Simulation summary

silicon-I, C substitutional neighboring an Au substitutional, charge -1, spin 1, about C3v symmetry, nucleus: Au with 1 C at 2.26 Å and 3 Si at 2.46 to 2.47 Å, part of the defect and with the most spin | PBEsol on HSE06 geometries (remark: transition-metal guests' couplings missed their lab check; the orbital term is left out, and may be large) | isotropic hyperfine parameter a for ¹⁹⁷Au -14.4 MHz | gold-197 anisotropic hf parameter b (A∥ = a + 2b) -6.36 MHz